1. wurtzite GaN [P63mc], Fe on Ga's site next to interstitial Li, charge 0, spin 2, about Cs symmetry, nucleus: Fe with 4 N at 1.97 to 2.15 Å and 1 Li at 2.33 Å, part of the defect and with the most spin: DFT-HSE06 (remark: transition-metal guests' couplings missed their lab check; the orbital term is left out, and may be large) ⁵⁷Fe hyperfine coupling constant A_1 (principal values A_1, A_2, A_3 in order of increasing magnitude) -0.02 MHz, principal value of A(⁵⁷Fe) with the middle absolute value -15.6 MHz, largest-magnitude principal value of the ⁵⁷Fe hyperfine tensor -19.1 MHz, core-polarization contribution to the ⁵⁷Fe isotropic hyperfine coupling constant -29.3 MHz